compound & space group & case & functional & highest spin moment of any atom [μB] \\
\hline
AuBe5-type ZrNi5 & F-43m & - & DFT (LDA) & 0.236 \\
H$_2$FeSO$_5$ & C2/c & - & DFT (LDA) & 3.553 \\
GdKO$_2$(11$\bar{2}$0) surface & R$\bar{3}$m & 7.0-Å-thick slab & DFT (PBEsol) & 6.773 \\
CrNaSe$_2$(11$\bar{2}$0) surface & R$\bar{3}$m & 5.6-Å-thick slab & DFT (PBEsol) & 2.897 \\